Computed values

vacancy-ordered double perovskite Rb2PtCl6 in Fm-3m
functional: DFT-r2SCAN
theoretical density: 3.885 g/cm^3
avg. NN distance rNN: 2.600 Å
unit-cell parameter a: 9.965 Å
average distance from the Rb site to its 12 nearest neighbors: 3.526 Å
expt.: density = 3.94 g/cm³ (290.65 K), a = 9.88 Å (K2PtCl6 type)

Heusler ScCu2In in Fm-3m
functional: DFT-PBEsol
theoretical density: 7.615 g/cm^3
avg. NN distance rNN: 2.729 Å
unit-cell parameter a: 6.301 Å
average distance from the Sc site to its 8 nearest neighbors: 2.729 Å
expt.: a = 6.362 Å (MnCu2Al type)